HSE06 on r2SCAN geometries gives an H atom (of a hydroxyl; nearest O at 0.970 and 2.42 Å; its O has In at 2.15 Å (which has 6 O), In at 2.16 Å (5 O), In at 2.64 Å (6 O)) at interstitial H (charge +1; as a hydroxyl; nearest metals In at 2.5 Å, In at 2.6 Å, In at 2.9 Å, In at 3.2 Å and Zn at 3.2 Å) in amorphous In-Zn mixed oxide with a molar In-to-Zn ratio of 1:1 (remark: such values missed their lab check, which had only other elements; a learned potential made the glass; includes a lasting rearrangement of the glass) a C_Q(²H) of 0.291 MHz and a quadrupolar asymmetry of 0.04.